Calculated properties

crystal & space group & case & method & remark & electron affinity (EA) [eV] & expt. \\
\hline
Al$_5$GaN$_6$ (aluminum gallium nitride) & P31m & (10$\bar{1}$0) facet, film 9.4 angstroms in thickness & LDA & - & 3.18 & - \\
wurtzite ZnSe & P6$_3$mc & (10$\bar{1}$0) facet, film 6.9 angstroms in thickness & GGA-PBEsol & - & 3.83 & ZnSe (F-43m): electron affinity 4.09 eV (approximate value) \\
Bi$_2$S$_3$ (bismuth sulfide) & - & 2D sheet & PBE0@PBE & - & 4.89 & - \\
SnGeSe$_2$ & Pmc2$_1$ & 2D sheet, thickness of 3 layers & PBE0@PBE & doubtful & 3.74 & - \\
GaAs (gallium arsenide) & - & (110) facet, film 4.1 angstroms in thickness & HSE06@PBE & - & 3.42 & electron affinity 4.07 eV (single crystal, (110) face, photoelectric threshold minus gap) \\
WMoSe4 & C2/m & sheet, 1 layer & LDA & - & 3.96 & - \\
Sb$_2$Te$_3$ & R$\bar{3}$m & 2D sheet, thickness of 2 layers & LDA & - & 4.58 & - \\
ZnMgPI & P3m1 & (11$\bar{2}$0) facet, film 8.5 angstroms in thickness & GGA-PBE & - & 3.91 & - \\
BiSbTe$_3$ & P2$_1$/m & 2D sheet, layer count 1 & GGA-PBEsol & - & 4.33 & - \\
clinopyroxene MgGeO$_3$ & - & (001) facet, film 5.1 angstroms in thickness & GGA-PBE & - & 3.50 & - \\
NaRbClI & P4mm & (110) facet, film 12.9 angstroms in thickness & GGA-PBE & - & 1.87 & - \\
Zn$_2$SSe & R3m & (11$\bar{2}$0) facet, film 4.0 angstroms in thickness & HSE06@PBE & - & 3.11 & - \\
beta-GaS & - & 2D sheet, layer count 1 & r2SCAN+D3(BJ) & - & 3.65 & - \\
ZnTl$_2$GeSe$_4$ & I$\bar{4}$2m & (100) facet, film 7.9 angstroms in thickness & HSE06@PBE & - & 4.81 & - \\
SrRbCO$_3$F & P$\bar{6}$m2 & (11$\bar{2}$0) facet, film 10.5 angstroms in thickness & r2SCAN+D3(BJ) & - & 1.23 & - \\
Ag2Se & P212121 & (001) surface, 7.7 Å film & GGA-PBEsol & - & 4.67 & - \\